1. LaYTa2O8 [P2], N substituting for O (site 2 of 4), 1 in 16: PBE net spin moment of the cell 1 μB, largest spin moment on one atom 0.566 μB
2. Pb₃SSe₂ (0 0 1) [Immm], 19.6 Å film: HSE06@PBE (remark: doubtful: the step to a band edge, which was taken from another method's bands, may not hold here) electron affinity 4.09 eV
3. Y₂GeSiO₇ [Cm]: PBEsol theoretical widest gap near the Fermi level 4.472 eV, theoretical gap between filled and empty levels 4.472 eV
4. wurtzite CdO (11-20), 5.5 Å film: LDA ionization potential 6.17 eV